Calculated properties

transition-state theory on rev-vdW-DF2//r2SCAN+rVV10 run on amorphous HfO2 with 6.7 OH/nm², reaction [C6H6N]* + HfCp(OMe)3 → OMe* + [C6H6N]Hf(C5H5)(OMe)2 (HfCp(OMe)3 = (cyclopentadienyl)trimethoxohafnium) at a full inhibitor layer of aniline (bound by aniline + OH* → C6H6N* + H2O; 4.2 per nm²), less one molecule per cell,, 1.19 nm² slab cell, gas phase at 10 Pa (remark: not checked against measurements; from a constrained structure, not a true saddle; in the adsorbed product the ligand only bridges to the surface; one patch of a glass that a learned potential made; the products lie above the transition state; with estimated vibrations) finished: log10 of the net rate per site in s⁻¹, ignoring competing reactions (150 °C) = -12.7, log10 of the net rate per site in s⁻¹, ignoring competing reactions (250 °C) = -12.1, log10 of the net rate per site in s⁻¹, ignoring competing reactions (350 °C) = -11.7
transition-state theory on r2SCAN+rVV10 run on dried amorphous SiO2, with strained, exposed Si and 1.4 free OH per nm², reaction O-[C3H9Si]* + HfCl4 → O-HfCl3* + [C3H9Si]Cl at a full inhibitor layer of (dimethylamino)trimethylsilane (bound by SiMe3(NMe2) → SiC3H9* + C2H6N*; 0.7 per nm²), 1.45 nm² cell, gas at 10 Pa (remark: not checked against measurements; one patch of a glass that a learned potential made; the slab has a lower form; with estimated vibrations) finished: log10 of the net rate per site in s⁻¹, ignoring competing reactions (150 °C) = -16.6, log10 of the net rate per site in s⁻¹, ignoring competing reactions (250 °C) = -13.7, log10 of the net rate per site in s⁻¹, ignoring competing reactions (350 °C) = -11.7